Simulation summary

When HfSnSe4 (P-1) (P-1 order with 58% unlike pairs) is calculated with HSE06+D3(BJ), the calculated band gap is 0.92 eV.

We ran PBEsol on La$_2$Pt$_8$NiPd (P6/mmm) ((10-10) biaxial strain, ε = +1%) and found that its density of states within about 0.4 eV of the Fermi level is 0.734 states/eV per atom, its energy relative to the unstrained cell is 3.555 meV/atom and its mean in-plane stress, positive in tension is 3.070 GPa.

When C$_{20}$H$_8$F$_2$Mn$_2$O$_8$S$_2$ (P-1) is calculated with r2SCAN (remark: doubtful), the mean electron mass is 7.24 m_e.

We ran MS1 on Hf$_2$VS$_4$Te$_2$ (Cm) (remark: doubtful: it includes the strain energy of another functional's geometry) and found that its energy of formation is -1.13 eV/atom.

We ran HSEsol on Zr$_3$AlN (Cmcm) ((010) biaxial strain, ε = +1.6%) and found that its density of states within about 0.2 eV of the Fermi level is 0.400 states/eV per atom.

We ran HSE06+D3 on In$_7$GaSe$_5$S$_3$ (P3m1) (pressure: 1.5 GPa) and found that its calculated smallest direct gap is 1.207 eV.

When W$_3$S$_2$Se$_4$ (P3m1) (ε_[11-20] = +1.5%, uniaxial) is calculated with r2SCAN+rVV10, the volume is 20.6 Å³/atom.

We ran r2SCAN on Bi2TeO6 (Aea2) and found that its calculated band gap is 1.97 eV.

When Ba$_2$Pb$_4$TiO$_8$ (I4/mmm) is calculated with r2SCAN, the volume is 18.4 Å³/atom.

When C3H5ClN2Se (P21/c) is calculated with rVV10, the lowest optical phonon at the zone centre (negative if imaginary) is 21.53 cm⁻¹.

When Ge$_2$Ga$_2$Te$_5$ (P-3m1) ((0001) biaxial strain, ε = -0.5%) is calculated with rev-vdW-DF2, the density of states within about 0.2 eV of the Fermi level is 0.380 states/eV per atom and the mean in-plane stress, positive in tension is -0.374 GPa.

When HgInSbSe (R3m) is calculated with WC, the energy of formation is -0.20 eV/atom.

We ran SCAN on chalcopyrite AgGaS$_2$ (I-42d) and found that its calculated band gap is 1.45 eV. Experiment gives it a band gap of 2.75 eV (chalcopyrite).

We ran GW (G0W0 from HSE06) on CS$_2$ (Cmce) (pressure: 4 GPa) and found that its calculated smallest direct gap is 4.196 eV.

When LaCoIn$_5$ (P4/mmm) (+0.75% shear, axes [100] and [001]) is calculated with PBEsol, the density of states within about 0.2 eV of the Fermi level is 0.385 states/eV per atom, the energy relative to the unstrained cell is 0.138 meV/atom and the shear stress is 0.269 GPa.

When Rh$_7$Co (Fm-3m) is calculated with HSE06 (remark: not the ground state), the bulk modulus is 262 GPa.

We ran r2SCAN+D3(BJ) on Nb$_2$MoWS$_6$Se$_2$ (P1) (biaxially strained by -3% in the (001) plane, cell otherwise fixed) (remark: doubtful: the cells may differ in a second way, such as a distortion that only some of them made, so their differences needn't come from the stated change) and found that its density of states within about 0.4 eV of the Fermi level is 0.449 states/eV per atom and its energy relative to the unstrained cell is 18.75 meV/atom.

We ran rVV10 on C$_{28}$H$_{14}$I$_2$N$_4$ (P-1) (remark: without LO-TO splitting) and found that its top optical phonon is 3117 cm-1.

When Ag$_2$TeS (Cmc2$_1$) is calculated with PBEsol, the lattice constant a is 4.437 Å, the lattice constant b is 10.35 Å, the lattice constant c is 8.223 Å, the density is 6.606 g/cm³ and the mean distance to the nearest neighbour is 2.524 Å.

We ran PBEsol on MgBeZn$_2$Se$_4$ (Ama2) and found that its calculated band gap is 1.90 eV.

We ran PET-OMat-S (machine-learned potential) on CoCu$_8$ (I4/mmm) and found that its energy of formation is 0.07 eV/atom.

When Sn$_7$Ge$_7$Si$_2$ (P3m1) ((10-10) biaxial strain, ε = -1%) is calculated with PBEsol, the volume is 27.0 Å³/atom.

When AlC4O2F2 (P-1) (on the lattice of TlC4O2F2) is calculated with PBEsol, the calculated band gap is 0.00 eV.

When LaZrPd2Ge2 (P-3m1) is calculated with HSE06, the calculated band gap is 0.00 eV.